Computed values

C54 titanium digermanide (Fddd, orthorhombic), (100) slab, 4.9 Å film by revPBE (remark: doubtful: it includes the strain energy of another functional's geometry) => surface energy 0.84 J/m²
cubic Ba$_{2}$YTaO$_{6}$ (barium yttrium tantalate) (Fm$\bar{3}$m, cubic), (110) slab, 11.9 Å film by GGA-PBEsol => surface energy 1.36 J/m²
monoclinic PdSeS (P2$_{1}$/c, monoclinic), (001) slab, 8.5 Å film by GGA-PBE (remark: doubtful: it includes the strain energy of another functional's geometry) => surface energy 0.51 J/m²
orthorhombic MgPb (Pmma, orthorhombic), (001) slab, 5.3 Å film by MACE-MPA-0 (machine-learned potential) => surface energy 0.37 J/m²
alpha-lead difluoride, (010) slab, 7.7 Å film by LAK (remark: doubtful: it includes the strain energy of another functional's geometry) => surface energy 0.39 J/m²
monoclinic ordered Hf$_{0.5}$Zr$_{0.5}$O$_{2}$ (P2$_{1}$/m, monoclinic), (010) slab, 5.4 Å film by SevenNet-l3i5+D3(BJ) (machine-learned potential) => surface energy 1.78 J/m²
MgZnSe2 (P63mc), (10-10) surface, 10.8 Å film by PBE+D3(BJ) (remark: doubtful: it includes the strain energy of another functional's geometry) => surface energy 0.67 J/m²
rhombohedral SrAgCuSi (R3m, rhombohedral), (11$\bar{2}$0) slab, 4.2 Å film by LDA => surface energy 1.03 J/m²
monoclinic ordered In$_{0.6}$Ga$_{0.4}$As (Cm, monoclinic), (010) slab, 8.5 Å film by GGA-PBE => surface energy 0.45 J/m²
Ni (nickel), (110) slab, 9.9 Å film by PET-OMat-S (machine-learned potential) => surface energy 2.45 J/m²; vs observed: Ni (fcc, Fm-3m): mean surface energy = 2.27 J/m² (best value, extrapolated to 0 K)
orthorhombic La$_{4}$N$_{2}$Se$_{3}$ (Pnnm, orthorhombic), (100) slab, 14.4 Å film by GGA-PBEsol (remark: doubtful: it includes the strain energy of another functional's geometry) => surface energy 1.07 J/m²
tetragonal In$_{2}$Te$_{5}$ (diindium pentatelluride) (I4/m, tetragonal), (100) slab, 12.0 Å film by TPSS (remark: doubtful: it includes the strain energy of another functional's geometry) => surface energy 0.14 J/m²
SnZnSeTe (R3m), (11-20) surface, 6.1 Å film by GGA-PBEsol => surface energy 0.38 J/m²
rhombohedral CSi$_{3}$ (R3m, rhombohedral), (11$\bar{2}$0) slab, 8.5 Å film by GGA-PBE (remark: doubtful: it includes the strain energy of another functional's geometry) => surface energy 0.82 J/m²
trigonal Li$_{2}$HfF$_{6}$ (lithium hexafluorohafnate) (P$\bar{3}$1m, trigonal), (11$\bar{2}$0) slab, 5.0 Å film by GGA-PBE => surface energy 0.44 J/m²
orthorhombic ordered SnS$_{0.5}$Se$_{0.5}$ (Pmn2$_{1}$, orthorhombic), (100) slab, 6.2 Å film by GGA-PBE => surface energy 0.36 J/m²
rhombohedral ordered Ga$_{0.6}$Al$_{0.4}$P$_{0.8}$As$_{0.2}$ (R3m, rhombohedral), (11$\bar{2}$0) slab, 7.9 Å film by GGA-PBE => surface energy 0.75 J/m²
monoclinic SiGe$_{2}$N$_{4}$ (P2$_{1}$/m, monoclinic), (010) slab, 7.6 Å film by PBEsol+D3 (remark: doubtful: it includes the strain energy of another functional's geometry) => surface energy 2.57 J/m²
hexagonal AgAuIn$_{2}$O$_{4}$ (P$\bar{6}$m2, hexagonal), (11$\bar{2}$0) slab, 4.9 Å film by MACE-MPA-0 (machine-learned potential) => surface energy 0.80 J/m²
orthorhombic HfSnO$_{4}$ (Cmmm, orthorhombic), (100) slab, 6.8 Å film by GGA-PBEsol => surface energy 0.93 J/m²
L10 CoNi, (110) slab, 8.6 Å film by GGA-PBEsol => surface energy 2.80 J/m²
zinc-blende cadmium(II) oxide, (110) slab, 10.8 Å film by r²SCAN (remark: doubtful: it includes the strain energy of another functional's geometry) => surface energy 0.93 J/m²; vs observed: CdO (Fm-3m): mean surface energy = 0.5 J/m² (rough surface enthalpy from heat of dissolution of powder, heat of solution calorimetry)
monoclinic TaP$_{2}$ (tantalum diphosphide) (C2/m, monoclinic), (100) slab, 3.9 Å film by LDA (remark: doubtful: it includes the strain energy of another functional's geometry) => surface energy 2.71 J/m²
rhombohedral GaAlO$_{3}$ (R$\bar{3}$, rhombohedral), (0001) slab, 8.9 Å film by GGA-PBE => surface energy 0.91 J/m²
2H-copper indium oxide (P6$_{3}$/mmc, hexagonal), (11$\bar{2}$0) slab, 8.3 Å film by SevenNet-l3i5+D3(BJ) (machine-learned potential) => surface energy 1.04 J/m²
Au2AlSn (P-6m2), (11-20) surface, 4.1 Å film by GGA-PBEsol => surface energy 0.72 J/m²
tetragonal ordered Sc$_{0.8}$In$_{0.2}$N (I4/mmm, tetragonal), (110) slab, 6.8 Å film by PET-OMAD-S (machine-learned potential) => surface energy 1.21 J/m²
hexagonal AgZn$_{2}$ (P6$_{3}$/mmc, hexagonal), (10$\bar{1}$0) slab, 8.8 Å film by GGA-PBEsol => surface energy 1.06 J/m²
fcc zirconium, (001) slab, 11.2 Å film by r²SCAN => surface energy 1.49 J/m²; vs observed: Zr (α (hcp), P63/mmc): mean surface energy = 1.9 J/m²
Ag (elemental silver), (111) slab, 14.0 Å film by GGA-PBEsol => surface energy 0.99 J/m²; vs observed: Ag (Fm-3m): mean surface energy = 1.13 J/m² (solid-vapor interface)
trigonal AgGaO$_{2}$ (silver gallium oxide) (P3m1, trigonal), (11$\bar{2}$0) slab, 7.7 Å film by LDA => surface energy 0.10 J/m²
orthorhombic V$_{3}$B$_{4}$ (Immm, orthorhombic), (100) slab, 4.4 Å film by LDA (remark: doubtful: it includes the strain energy of another functional's geometry) => surface energy 4.43 J/m²